First-principles data

4H-carborundum, pair made of a C-site vacancy and a B dopant on a C site, both defects at cubic (k) sites of the C sublattice, net magnetic moment 0 μB when the charge is +1 and 1 μB when it is 0 / HISS (remark: such values missed their lab check) / emission linewidth at 0 K for hole capture by the 0 charge state: 0.45 eV